DFT results

With r2SCAN meta-GGA, we obtain for ScIn3Cr2O12 (space group Amm2) a mean distance from Sc to its 6 nearest neighbours of 2.148 Å.